Relaxed structures from a DFT study of the reaction O-Ti(OMe)3* + H2O → O-Ti(OH)(OMe)2* + MeOH (co-reactant's ligand exchange; following O-H* + Ti(OMe)4 → O-Ti(OMe)3* + MeOH; the grafted Ti is bonded to one O and one OH of the surface) on hydroxylated anatase TiO2(001), with 4.7 terminal OH per nm²

They can include metastable forms and reference structures, such as a clean host or a free molecule. Learned potentials proposed many of the starting structures, and made any amorphous part.

A slab (C2H18O81Ti37), relaxed in r2SCAN+rVV10 with the first 63 atoms held:
138
Lattice="11.3252 0 0 0 11.3252 0 0 0 30" pbc="T T F"
H 8.209 0.358 6
H 1.219 0.565 6.51
H 5.074 3.08 6.616
O 7.602 0.597 6.709
H 11.316 2.146 6.725
O 0.296 0.587 6.818
O 3.492 0.589 6.821
H 3.692 1.567 6.768
H 7.426 2.144 6.76
O 11.254 3.138 6.787
O 4.137 3.077 6.883
O 7.269 3.125 6.881
O 0.017 5.879 7.621
O 3.733 5.895 7.627
O 7.56 5.909 7.598
O 11.28 9.149 7.622
O 3.805 9.166 7.598
O 7.571 9.197 7.658
Ti 11.31 4.165 8.206
Ti 3.755 10.856 8.22
Ti 7.536 10.867 8.233
Ti 3.772 4.221 8.28
Ti 7.527 4.213 8.252
Ti 11.322 10.812 8.269
Ti -0.001 7.499 8.414
Ti 3.772 7.538 8.405
Ti 7.549 7.511 8.417
O 5.666 11.151 8.643
O 1.909 3.917 8.657
O 9.411 4.004 8.693
O 9.453 11.131 8.65
O 5.644 4.198 8.778
O 5.663 7.532 8.775
O 9.434 7.519 8.785
O 1.884 7.566 8.78
O 1.871 10.9 8.752
O 3.765 3.738 10.233
O 7.541 3.722 10.218
O 11.323 3.737 10.187
O 7.551 11.246 10.197
O 11.315 11.25 10.237
O 3.781 11.277 10.204
O 3.774 7.502 10.328
O 7.546 7.479 10.333
O 11.324 7.494 10.337
Ti 1.874 3.714 10.639
Ti 9.431 3.734 10.633
Ti 5.655 11.305 10.639
Ti 9.438 11.298 10.65
Ti 5.659 3.75 10.664
Ti 1.887 7.501 10.727
Ti 5.658 7.518 10.728
Ti 9.437 7.509 10.728
Ti 1.89 11.271 10.658
O 1.876 1.839 11.058
O 5.665 1.846 11.059
O 9.434 1.844 11.06
O 1.883 5.615 11.093
O 5.657 5.631 11.125
O 9.435 5.617 11.103
O 1.894 9.389 11.119
O 5.66 9.404 11.093
O 9.427 9.398 11.096
O 5.651 11.284 12.602
O 9.431 11.302 12.64
O 1.886 3.721 12.667
O 5.662 3.723 12.698
O 9.42 3.727 12.674
O 1.91 7.503 12.691
O 5.658 7.519 12.696
O 9.401 7.511 12.683
O 1.898 11.297 12.654
Ti 1.9 9.415 13.031
Ti 5.658 9.408 13.025
Ti 9.417 9.423 13.019
Ti 5.66 1.828 13.077
Ti 1.888 1.862 13.112
Ti 9.446 1.877 13.104
Ti 1.878 5.602 13.114
Ti 5.657 5.594 13.127
Ti 9.424 5.609 13.116
O 3.781 9.42 13.432
O 7.536 9.421 13.424
O 11.321 9.39 13.37
O 3.773 1.831 13.53
O 7.557 1.806 13.512
O 11.319 1.818 13.54
O 11.317 5.625 13.496
O 3.776 5.636 13.555
O 7.526 5.63 13.574
O 5.674 1.397 14.963
O 5.66 9.427 14.994
O 9.427 9.416 14.962
O 1.89 9.453 14.974
O 1.905 1.743 15.098
O 9.408 1.786 15.119
O 1.885 5.781 15.074
O 5.639 5.78 15.129
O 9.431 5.819 15.056
Ti 3.772 9.41 15.347
Ti 7.547 9.393 15.343
Ti 11.321 9.383 15.252
Ti 3.797 1.396 15.502
Ti 7.55 1.386 15.468
Ti 0.012 1.592 15.535
Ti 11.307 5.839 15.508
Ti 3.764 6.043 15.529
Ti 7.548 6.04 15.559
O 0.018 7.682 15.823
O 11.324 3.856 15.949
O 11.293 11.175 15.884
O 3.737 7.743 16.101
O 7.562 7.753 16.134
O 7.61 11.043 16.131
O 3.736 11.04 16.16
O 4.14 2.461 16.895
O 7.125 2.507 16.873
H 4.01 3.457 16.939
H 7.455 4.031 16.977
O 3.656 4.965 17.011
O 7.649 5.013 17.013
H 6.171 2.475 17.089
O 0.066 1.879 17.5
O 11.172 5.779 17.477
H 2.852 4.822 17.561
Ti 11.297 3.844 17.791
H 11.142 1.14 18.059
H 10.031 7.365 18.122
C 10.908 6.793 18.432
H 0.445 7.458 18.504
O 1.613 3.992 18.61
H 8.984 4.163 18.577
O 9.841 3.82 18.868
H 2.55 2.211 19.08
H 10.716 6.327 19.4
C 2.253 3.15 19.553
H 3.15 3.652 19.923
H 1.593 2.945 20.401

A slab (C2H18O81Ti37), relaxed in r2SCAN+rVV10 with the first 63 atoms held:
138
Lattice="11.3252 0 0 0 11.3252 0 0 0 30" pbc="T T F"
H 8.209 0.358 6
H 1.219 0.565 6.51
H 5.074 3.08 6.616
O 7.602 0.597 6.709
H 11.316 2.146 6.725
O 0.296 0.587 6.818
O 3.492 0.589 6.821
H 3.692 1.567 6.768
H 7.426 2.144 6.76
O 11.254 3.138 6.787
O 4.137 3.077 6.883
O 7.269 3.125 6.881
O 0.017 5.879 7.621
O 3.733 5.895 7.627
O 7.56 5.909 7.598
O 11.28 9.149 7.622
O 3.805 9.166 7.598
O 7.571 9.197 7.658
Ti 11.31 4.165 8.206
Ti 3.755 10.856 8.22
Ti 7.536 10.867 8.233
Ti 3.772 4.221 8.28
Ti 7.527 4.213 8.252
Ti 11.322 10.812 8.269
Ti -0.001 7.499 8.414
Ti 3.772 7.538 8.405
Ti 7.549 7.511 8.417
O 5.666 11.151 8.643
O 1.909 3.917 8.657
O 9.411 4.004 8.693
O 9.453 11.131 8.65
O 5.644 4.198 8.778
O 5.663 7.532 8.775
O 9.434 7.519 8.785
O 1.884 7.566 8.78
O 1.871 10.9 8.752
O 3.765 3.738 10.233
O 7.541 3.722 10.218
O 11.323 3.737 10.187
O 7.551 11.246 10.197
O 11.315 11.25 10.237
O 3.781 11.277 10.204
O 3.774 7.502 10.328
O 7.546 7.479 10.333
O 11.324 7.494 10.337
Ti 1.874 3.714 10.639
Ti 9.431 3.734 10.633
Ti 5.655 11.305 10.639
Ti 9.438 11.298 10.65
Ti 5.659 3.75 10.664
Ti 1.887 7.501 10.727
Ti 5.658 7.518 10.728
Ti 9.437 7.509 10.728
Ti 1.89 11.271 10.658
O 1.876 1.839 11.058
O 5.665 1.846 11.059
O 9.434 1.844 11.06
O 1.883 5.615 11.093
O 5.657 5.631 11.125
O 9.435 5.617 11.103
O 1.894 9.389 11.119
O 5.66 9.404 11.093
O 9.427 9.398 11.096
O 1.921 11.291 12.645
O 5.664 11.293 12.621
O 9.415 11.298 12.631
O 1.898 3.728 12.668
O 5.662 3.733 12.694
O 9.414 3.73 12.677
O 1.896 7.501 12.693
O 5.646 7.52 12.694
O 9.418 7.511 12.687
Ti 1.903 9.408 13.03
Ti 5.657 9.418 13.023
Ti 9.42 9.414 13.017
Ti 1.91 1.848 13.099
Ti 5.676 1.841 13.103
Ti 9.444 1.854 13.107
Ti 1.872 5.591 13.117
Ti 5.639 5.598 13.116
Ti 9.419 5.59 13.111
O 3.782 9.432 13.429
O 7.539 9.434 13.417
O 11.324 9.456 13.374
O 0.011 1.831 13.499
O 3.793 1.834 13.533
O 7.559 1.83 13.541
O 11.308 5.645 13.509
O 3.767 5.65 13.569
O 7.517 5.668 13.551
O 5.683 1.54 15.031
O 1.902 1.657 15.046
O 1.891 9.387 14.976
O 5.663 9.386 14.988
O 9.428 9.38 14.961
O 9.452 1.672 15.062
O 1.87 5.742 15.098
O 5.642 5.736 15.145
O 9.404 5.748 15.078
Ti 3.775 9.389 15.345
Ti 7.549 9.395 15.33
Ti 11.323 9.448 15.256
Ti 3.797 1.387 15.519
Ti 7.561 1.393 15.522
Ti 0.028 1.635 15.494
Ti 11.299 5.921 15.504
Ti 7.524 6.04 15.525
Ti 3.755 6.019 15.554
O 0 3.659 15.91
O 11.321 7.667 15.851
O 11.308 11.138 15.903
O 3.745 7.714 16.108
O 7.568 7.726 16.103
O 3.756 11.007 16.147
O 7.595 11.019 16.135
O 3.871 2.419 16.936
O 7.526 2.415 16.983
H 3.91 3.413 17.006
H 7.363 3.398 16.987
O 7.589 4.991 17.037
O 3.632 4.98 17.061
O 11.09 5.659 17.438
O 0.185 1.777 17.495
H 2.819 4.848 17.595
H 8.379 4.938 17.602
Ti 11.26 3.708 17.729
H 0.051 0.968 17.993
H 10.168 7.33 18.207
H 8.971 2.94 18.3
C 10.95 6.618 18.478
O 9.661 3.552 18.609
H 0.569 7.147 18.618
O 1.503 4.004 18.659
H 2.542 2.284 19.141
H 10.675 6.109 19.403
C 2.171 3.196 19.614
H 3.022 3.752 20.014
H 1.502 2.94 20.442

A slab (C2H18O81Ti37), relaxed in r2SCAN+rVV10 with the first 63 atoms held:
138
Lattice="11.3252 0 0 0 11.3252 0 0 0 30" pbc="T T F"
H 8.209 0.358 6
H 1.219 0.565 6.51
H 5.074 3.08 6.616
O 7.602 0.597 6.709
H 11.316 2.146 6.725
O 0.296 0.587 6.818
O 3.492 0.589 6.821
H 3.692 1.567 6.768
H 7.426 2.144 6.76
O 11.254 3.138 6.788
O 4.137 3.077 6.883
O 7.269 3.125 6.881
O 0.017 5.879 7.621
O 3.733 5.895 7.627
O 7.56 5.909 7.598
O 11.28 9.149 7.622
O 3.805 9.166 7.598
O 7.571 9.197 7.658
Ti 11.31 4.165 8.206
Ti 3.755 10.856 8.22
Ti 7.536 10.867 8.233
Ti 3.772 4.221 8.28
Ti 7.527 4.213 8.252
Ti 11.322 10.812 8.269
Ti -0.001 7.499 8.414
Ti 3.772 7.538 8.405
Ti 7.549 7.511 8.417
O 9.453 11.131 8.65
O 5.666 11.151 8.643
O 1.91 3.917 8.657
O 9.411 4.004 8.693
O 5.644 4.198 8.778
O 5.663 7.532 8.775
O 9.434 7.519 8.785
O 1.884 7.566 8.78
O 1.871 10.9 8.752
O 3.765 3.738 10.233
O 7.541 3.722 10.218
O 11.323 3.737 10.187
O 7.551 11.246 10.197
O 11.315 11.25 10.237
O 3.781 11.277 10.204
O 3.774 7.502 10.328
O 7.546 7.479 10.333
O 11.324 7.494 10.337
Ti 1.874 3.714 10.639
Ti 9.431 3.734 10.633
Ti 5.655 11.305 10.639
Ti 9.438 11.298 10.65
Ti 5.659 3.75 10.664
Ti 1.887 7.501 10.727
Ti 5.658 7.518 10.728
Ti 9.437 7.51 10.728
Ti 1.89 11.271 10.658
O 1.876 1.839 11.058
O 5.665 1.846 11.06
O 9.434 1.844 11.06
O 1.883 5.615 11.093
O 5.657 5.632 11.125
O 9.435 5.617 11.103
O 1.894 9.389 11.119
O 5.66 9.404 11.093
O 9.427 9.398 11.096
O 5.647 11.29 12.615
O 9.432 11.298 12.637
O 1.889 3.718 12.666
O 5.661 3.723 12.698
O 9.419 3.725 12.673
O 1.907 7.499 12.691
O 5.66 7.522 12.691
O 9.411 7.507 12.686
O 1.883 11.295 12.653
Ti 1.889 9.414 13.03
Ti 5.656 9.413 13.023
Ti 9.42 9.422 13.019
Ti 5.651 1.838 13.086
Ti 1.87 1.86 13.113
Ti 9.435 1.875 13.098
Ti 1.886 5.601 13.114
Ti 5.669 5.601 13.121
Ti 9.44 5.61 13.12
O 3.775 9.413 13.425
O 7.535 9.408 13.417
O 11.318 9.362 13.374
O 3.762 1.811 13.536
O 7.548 1.789 13.511
O 11.309 1.811 13.532
O 0.005 5.605 13.517
O 3.782 5.634 13.539
O 7.544 5.626 13.564
O 5.664 1.541 15.011
O 5.655 9.447 14.988
O 9.424 9.443 14.962
O 1.884 9.46 14.975
O 1.884 1.755 15.099
O 9.4 1.791 15.107
O 1.904 5.781 15.081
O 9.447 5.809 15.069
O 5.651 5.853 15.091
Ti 11.315 9.35 15.263
Ti 3.766 9.431 15.336
Ti 7.544 9.407 15.333
Ti 3.775 1.426 15.51
Ti 7.55 1.411 15.48
Ti 11.312 1.569 15.533
Ti 11.322 5.787 15.535
Ti 3.781 6.087 15.502
Ti 7.559 6.064 15.542
O 11.323 7.667 15.847
O 11.297 11.163 15.885
O 11.32 3.864 15.991
O 3.732 7.78 16.102
O 7.568 7.781 16.128
O 3.736 11.074 16.142
O 7.581 11.069 16.116
H 4.076 3.467 16.916
O 3.999 2.469 16.966
O 7.246 2.496 16.957
H 7.523 4.06 17.026
O 3.801 5.022 16.986
O 7.6 5.053 16.986
H 6.324 2.446 17.261
O 11.28 1.882 17.479
O 0.087 5.755 17.532
H 3.028 4.892 17.578
Ti 0.18 3.822 17.858
H 11.205 1.144 18.086
H 2.504 3.027 18.147
H 0.925 7.427 18.391
H 10.47 7.391 18.353
O 1.911 3.732 18.462
C 0.045 6.791 18.5
H 8.465 3.122 19.321
O 10.387 3.856 19.254
H 8.605 4.886 19.36
H 0.033 6.346 19.497
C 9.06 3.955 19.706
H 9.054 3.927 20.799

A slab (C2H18O81Ti37), relaxed in r2SCAN+rVV10 with the first 63 atoms held:
138
Lattice="11.3252 0 0 0 11.3252 0 0 0 30" pbc="T T F"
H 8.209 0.358 6
H 1.219 0.565 6.51
H 5.074 3.08 6.616
O 7.602 0.597 6.709
H 11.316 2.146 6.725
O 0.296 0.587 6.818
O 3.492 0.589 6.821
H 3.692 1.567 6.768
H 7.426 2.144 6.76
O 11.254 3.138 6.787
O 4.137 3.077 6.883
O 7.269 3.125 6.881
O 0.017 5.879 7.621
O 3.733 5.895 7.627
O 7.56 5.909 7.598
O 11.28 9.149 7.622
O 3.805 9.166 7.598
O 7.571 9.197 7.658
Ti 11.31 4.165 8.206
Ti 3.755 10.856 8.22
Ti 7.536 10.867 8.233
Ti 3.772 4.221 8.28
Ti 7.527 4.213 8.252
Ti 11.322 10.812 8.269
Ti -0.001 7.499 8.414
Ti 3.772 7.538 8.405
Ti 7.549 7.511 8.417
O 5.666 11.151 8.643
O 1.909 3.917 8.657
O 9.411 4.004 8.693
O 9.453 11.131 8.65
O 5.644 4.198 8.778
O 5.663 7.532 8.775
O 9.434 7.519 8.785
O 1.884 7.566 8.78
O 1.871 10.9 8.752
O 3.765 3.738 10.233
O 7.541 3.722 10.218
O 11.323 3.737 10.187
O 7.551 11.246 10.197
O 11.315 11.25 10.237
O 3.781 11.277 10.204
O 3.774 7.502 10.328
O 7.546 7.479 10.333
O 11.324 7.494 10.337
Ti 1.874 3.714 10.639
Ti 9.431 3.734 10.633
Ti 5.655 11.305 10.639
Ti 9.438 11.298 10.65
Ti 5.659 3.75 10.664
Ti 1.887 7.501 10.727
Ti 5.658 7.518 10.728
Ti 9.437 7.509 10.728
Ti 1.89 11.271 10.658
O 1.876 1.839 11.058
O 5.665 1.846 11.059
O 9.434 1.844 11.06
O 1.883 5.615 11.093
O 5.657 5.631 11.125
O 9.435 5.617 11.103
O 1.894 9.389 11.119
O 5.66 9.404 11.093
O 9.427 9.398 11.096
O 5.657 11.296 12.621
O 9.446 11.29 12.639
O 1.884 3.721 12.672
O 5.657 3.72 12.691
O 9.427 3.725 12.681
O 1.92 7.503 12.675
O 5.659 7.521 12.699
O 9.391 7.513 12.671
O 1.876 11.284 12.657
Ti 1.888 9.411 13.039
Ti 5.66 9.417 13.031
Ti 9.428 9.416 13.028
Ti 5.662 1.835 13.115
Ti 1.892 1.856 13.105
Ti 9.43 1.864 13.105
Ti 1.906 5.605 13.098
Ti 5.654 5.588 13.11
Ti 9.399 5.606 13.099
O 11.32 9.32 13.426
O 3.773 9.425 13.433
O 7.545 9.435 13.429
O -0.001 1.791 13.521
O 3.765 1.819 13.544
O 7.558 1.817 13.544
O 3.784 5.606 13.545
O 7.521 5.605 13.544
O 11.316 5.614 13.497
O 5.663 1.578 15.039
O 1.9 5.957 15.02
O 9.406 5.977 15.015
O 1.881 9.393 14.991
O 9.436 9.403 14.982
O 5.659 9.476 14.984
O 1.862 1.71 15.077
O 9.464 1.708 15.075
O 5.65 5.808 15.119
Ti 11.32 9.317 15.336
Ti 11.309 5.993 15.417
Ti 3.773 9.434 15.351
Ti 7.547 9.443 15.351
Ti 0 1.414 15.486
Ti 3.775 1.431 15.542
Ti 7.55 1.44 15.543
Ti 3.77 6.095 15.519
Ti 7.531 6.107 15.522
O 0 11.068 16.025
O 11.321 7.707 16.137
O 3.797 7.779 16.126
O 7.514 7.794 16.129
O 3.723 11.056 16.157
O 7.599 11.065 16.163
O 11.308 4.558 16.44
O 3.828 2.462 16.965
O 7.528 2.483 16.959
H 3.845 3.458 17.002
H 7.52 3.482 17.007
O 3.599 5.026 16.985
O 7.708 5.05 16.977
O 0 2.167 17.285
H 2.784 5.021 17.539
H 8.522 5.164 17.559
H 0.007 1.45 17.93
Ti 11.257 3.976 18.237
O 9.824 5.199 18.516
O 1.563 4.603 18.761
H 9.285 1.616 19.275
H 9.486 5.202 19.417
O 10.796 2.967 19.685
H 3.177 3.704 19.668
C 2.334 4.35 19.927
C 9.829 2.05 20.122
H 2.714 5.298 20.314
H 10.303 1.248 20.696
H 1.725 3.862 20.69
H 9.098 2.548 20.768
